DFT results

ZnHg4SSeTe3 (space group Cm) by r2SCAN meta-GGA (remark: without LO-TO splitting) -> highest optical phonon frequency at Γ 242 1/cm
LuBiO4 (space group C2/c) by M06-SX -> theoretical bandgap energy 2.75 eV